Simulation summary

Ag(001) on MgCO3(10−14) (calcite structure) | r²SCAN+rVV10 with HSE06 band edges | n-type barrier height: 2.35 eV
monolayer MoSi2N4 on NiAl(110) | r²SCAN+rVV10 with HSE06 band edges (remark: this method failed a lab check: a barrier's change between two contacts, against spectra) | n-type barrier height: 1.02 eV | p-type barrier height: 1.36 eV
Hf-ended SrHfO$_3$ (010) with an Ir (001) overlayer | r²SCAN+rVV10 with HSE06 band edges | n-type barrier height: 3.08 eV
amorphous AlLuO3 on GaN | r²SCAN with hybrid band edges (remark: a learned potential made the glass; this method failed a lab check: barrier for electrons) | conduction band offset (AlLuO$_3$ relative to GaN): 1.91 eV
tetragonal Mo$_2$N (001) contact to cubic CdSe (100) | r²SCAN+rVV10 with HSE06 band edges (remark: this method failed a lab check: a barrier's change between two metals on one substrate) | n-type barrier height: 0.277 eV | p-type barrier height: 1.11 eV
Cmcm TiSi2(001) on P4/nbm BaAl2Te4(100) | r²SCAN+rVV10 with HSE06 band edges (remark: this method failed a lab check: a barrier's change between two metals on one substrate) | n-type barrier height: 0.407 eV | p-type barrier height: 1.60 eV
I4/mmm WSi2(001) on Pmn21 Cu2MgSiSe4(010) | r²SCAN+rVV10 with HSE06 band edges (remark: this method failed a lab check: a barrier's change between two metals on one substrate) | n-type barrier height: 0.751 eV | p-type barrier height: 1.37 eV
Fm-3m Ag(100) on Pm-3m PbTiO3(100) | r²SCAN+rVV10 with HSE06 band edges (remark: this method failed a lab check: a barrier's change between two metals on one substrate) | n-type barrier height: 0.253 eV | p-type barrier height: 2.45 eV
hexagonal Ti$_2$AlC (0001) contact to cubic K$_2$Pt (111) | r²SCAN+rVV10 with HSE06 band edges (remark: this method failed a lab check: a barrier's change between two metals on one substrate) | n-type barrier height: 0.223 eV | p-type barrier height: 1.60 eV
Fm-3m Cu(100) on P4/nmm LaOF(001) | r²SCAN+rVV10 with HSE06 band edges (remark: this method failed a lab check: a barrier's change between two metals on one substrate) | n-type barrier height: 3.54 eV | p-type barrier height: 2.85 eV
1L SnS$_2$ contacted by In (001) | r²SCAN+rVV10 with HSE06 band edges (remark: this method failed a lab check: a barrier's change between two contacts, against spectra) | n-type barrier height: 0.169 eV | p-type barrier height: 2.29 eV
ZrN/GaAs (110) | r²SCAN with HSE06 band edges (remark: this method failed a lab check: a barrier's change between two contacts on one III–V crystal; this method failed a lab check: a barrier's change between two nitrides or other such compounds on Si or Ge) | n-type barrier height: 0.669 eV | p-type barrier height: 0.556 eV; vs observed: ZrN on GaAs: Schottky barrier for electrons 0.92 eV (n-type, after 900 C 10 s anneal, I-V)